Computed values

When RbNdO2 (R-3m) is calculated with r²SCAN, the largest local spin magnetic moment μ_spin is 2.678 μ_B. When a Va_B⁰ center (next to 3 P and 1 Sb) in B4PAsSb2 (R3m, #160) (32-atom cell) is calculated with r²SCAN, the mean outward displacement of first-shell atoms from the defect site is 0.057 angstrom and the maximum host-atom displacement is 0.200 angstrom. When an Au_Al⁰ center (5-fold site) in La2Pd4AuAl3 (P-4m2, #115) (40-atom cell) is calculated with r²SCAN, the mean outward displacement of first-shell atoms from the defect site is 0.117 angstrom and the maximum host-atom displacement is 0.769 angstrom. We ran LDA on a C_N center in InGaNAs (Pmc21, #26) (1 in 8) (remark: doubtful: it includes the strain energy of another functional's geometry) and found that its substitution energy is 3.1 eV. We ran HSE06 on Y2PdAuAl4 (010) (Amm2, #38) (4.3 Å film) (remark: doubtful: it includes the strain energy of another functional's geometry) and found that its surface energy σ is 1.5 J/m^2. We ran rMS-RPBEl on O substituting for S (5-fold site) in Sc3S4 (P-1) (1 in 16) and found that its D(E) averaged from about 0.4 eV below to about 0.4 eV above EF is 0.295 states/eV per atom. When the (001) surface of RbInPo (Cmcm) (13.8 Å film) is calculated with PBEsol, the surface energy σ is 0.3 J/m^2. When MgZr3Pt2PdAl2 (110) (Amm2, #38) (6.9 Å film) is calculated with r2SCAN+SOC, the D(E) averaged from about 0.2 eV below to about 0.2 eV above EF is 0.711 states/eV per atom. We ran revTPSS on an Au_Ge center in A15 Nb3Ge (Pm-3n, #223) (1 in 8) and found that its D(E) averaged from about 0.4 eV below to about 0.4 eV above EF is 1.045 states/eV per atom. When a Cd_Mg center in Mg2Pt9Sb (P4/mmm, #123) (1 in 8) is calculated with r²SCAN, the substitution energy is 1.6 eV. We ran LDA on ScIn2AlN4 (Pm, #6) and found that its volume per atom is 14 Å³/atom. We ran HSE06 on a N_i⁰ center in LaNi6Ge4 (P-6m2, #187) (33-atom cell, from the pure elements) (remark: doubtful: it includes the strain energy of another functional's geometry) and found that its E_f is 1.5 eV. When a Mg_Ti center in ZrTiTe4 (P2/m, #10) (1 in 4) is calculated with optPBE-vdW, the D(E) averaged from about 0.4 eV below to about 0.4 eV above EF is 0.381 states/eV per atom. When Zr2TiIr2In3 (010) (Amm2, #38) (19.3 Å film) is calculated with MS-B86bl (remark: doubtful: it includes the strain energy of another functional's geometry), the surface energy σ is 1.8 J/m^2. When a H_i⁰ center in Rb2NaAlH6 (Fm-3m, #225) (40-atom cell, from the pure elements) is calculated with PBEsol+D3(BJ) (remark: doubtful: it includes the strain energy of another functional's geometry), the E_f is 1.7 eV. We ran r²SCAN on Ca3Cu4Si2 (C2/m, #12) and found that its D(E) averaged from about 0.2 eV below to about 0.2 eV above EF is 0.375 states/eV per atom. We ran N12 on La2Ru2Ga2C (100) (C2/m, #12) (12.9 Å film) and found that its work function is 3.3 eV. We ran r2SCAN+SOC on the (11-20) surface of LaYGeSe (R3m) (6.3 Å film) and found that its D(E) averaged from about 0.2 eV below to about 0.2 eV above EF is 0.760 states/eV per atom. We ran PBEsol on an Al_Li center in MgLi3 (Pm-3m, #221) (1 in 24) and found that its D(E) averaged from about 0.4 eV below to about 0.4 eV above EF is 0.421 states/eV per atom. We ran r²SCAN on CoCuAl2 (110) (Fm-3m, #225) (6.1 Å film) and found that its D(E) averaged from about 0.2 eV below to about 0.2 eV above EF is 0.569 states/eV per atom. We ran r²SCAN on Ca4Al2N (110) (I41/amd, #141) (8.5 Å film) and found that its surface energy σ is 1.0 J/m^2. When Ti4CrCN4 (R-3m, #166) is calculated with r²SCAN, the D(E) averaged from about 0.4 eV below to about 0.4 eV above EF is 0.355 states/eV per atom, the spin polarization near the Fermi level is -13.92 % and the largest local spin magnetic moment μ_spin is 2.347 μ_B. We ran HSE06 on Ca substituting for Zr (6-fold site) in Zr3AlC2 MAX phase (P63/mmc) (1 in 18) and found that its D(E) averaged from about 0.4 eV below to about 0.4 eV above EF is 0.236 states/eV per atom. When TiTa2NbC4 (110) (P4/mmm, #123) (8.8 Å film) is calculated with r²SCAN, the mean nearest-neighbour distance is 2.117 angstrom, the film thickness measured between the outermost atomic centers is 6.771 angstrom and the min. internuclear distance is 2.033 angstrom.